HSE06 gives Sb2Se5 (space group Cc) a calculated energy gap of 1.1 eV. r2SCAN predicts that orthorhombic GaTaO4 (gallium tantalate) (space group Pnc2) has a volume per atom of 11 Å³ per atom. HSE06 gives tetragonal CsCuO (cesium copper oxide) (space group I4/mmm) (temperature: 300) a κ_L along the highest-κ_L direction (BTE, HSE06, 300 K) of 0.86 W/(m K), a HSE06-BTE average κ_lat at 300 K with no isotope scattering of 0.82 W/(m K), a fractional four-phonon scattering rate Γ_4/Γ_tot of heat-carrying phonons at 300 K from the HSE06 Boltzmann transport equation (BTE) of 18.8 %, a Λ at κ_cum/κ_L = 0.5 (HSE06 phonon BTE, 300 K) of 8.0 nm, a κ_lat (a axis, 300 K, HSE06 BTE) of 0.80 W/(m K) and a lattice contribution to the thermal conductivity along b at 300 K (Boltzmann transport, HSE06 hybrid functional) of 0.80 W/(m K). PBEsol predicts that trigonal Mg4 N3 O3 Ti2 (space group P-3m1) has a ΔH_f of -2.2 eV/atom. r2SCAN+rVV10 gives MgGaAlSiN4 (space group I-4) an elastic shear modulus of 115 GPa and an E of 290 GPa. HSE06 gives orthorhombic Cs2ZnSnTe4 (cesium zinc tin telluride) (space group Fddd) a calculated energy gap of 1.8 eV. r2SCAN+rVV10 gives trigonal As2 Bi4 Se3 (space group P-3m1) a fraction of the positive contribution to thermal expansion canceled by modes with negative Grüneisen parameters at 300 K (r2SCAN) of 0.00 % and a Young's modulus times the square of the dispersion-corrected r2SCAN mean linear thermal expansion coefficient at 300 K of 19.1 J/(m³ K²). AMSET (on r2SCAN's bands) gives rhombohedral I2 Pb2 Te1 (space group R-3m) (wavelength: 630, thickness: 500, diameter: 5, bias: 0, gap: HSE06, bands: semilocal) a μ_n (photodiode) of 71.8 cm2/V·s and a μ_h (photodiode) of 36.4 cm2/V·s. r2SCAN+U gives orthorhombic NiGa2O4 (nickel gallate) (space group Imma) a ΔH_f of -1.9 eV/atom. r2SCAN predicts that cubic ordered Sr0.25Ca0.75O (space group Pm-3m) has a volumetric mass density of 3.83 g/cm^3, an energy relative to competing phases of 45 meV per atom and a cohesive energy per atom of 5.54 eV/atom. HSE06 gives rhombohedral Al3 Mn1 Sb3 Se1 (space group R3m) a calculated minimum direct energy gap of 1.75 eV and a volumetric mass density of 4.21 g/cm^3. r2SCAN predicts that trigonal Ge1 Si4 Sn1 (space group P-3m1) has a volume per atom of 23 Å³ per atom. r2SCAN predicts that cubic HgSc2Se4 (mercury scandium selenide) (space group Fd-3m) has a ΔH_f of -1.5 eV/atom. phonons at Γ and the response to a field (r2SCAN) gives YPS (space group Pnma) an AMSET input static dielectric constant ε_0 of 18.0 and an effective energy of the polar optical phonons of 32 meV. r2SCAN+rVV10 predicts that monoclinic ordered AgCu2TaTe0.5Se3.5 (space group Pm) has a ΔH_f of -0.5 eV/atom. r2SCAN, with a whole hole predicts that delafossite CuCoO2 (element: O, hole: whole) has an energy of the first inflection in the oxygen K-edge XANES in the full core-hole (FCH) approximation of 531.0 eV, an O K-edge first-peak energy with a full core hole of 531.5 eV, an O K-edge XANES first-peak cross section (full core hole) of 1.536 Mb and an O K-edge XAS energy at maximum intensity, E_max (FCH) of 531.5 eV.